Computed values

[DFT (r2SCAN)] HfZrAsP [P-6m2], chlorine substitutional on phosphorus (Cl_P), 1-in-8 replacement: DOS near EF (about ±0.4 eV) = 0.311 states/eV per atom